Within r2SCAN ΔSCF, a Ru atom (bonded to 12 Ru at 2.61 to 2.73 Å; 4.2 Å into the electrode from the electrode's outer plane) in a stack of a-Al2O3 with Ru(0001) top and bottom electrodes (remark: atoms' shifts narrowly missed their lab check; one small model of the interface; the stack has a lower, rebuilt form) is found to have a difference of the Ru 3d binding energy from that of gaseous RuO4 (the solid's counted from the Fermi level, and the gas's from the vacuum level) of -15.13 eV and a core-level Ru 3d binding-energy shift (relative to the mean line inside the electrode) of 0.00 eV.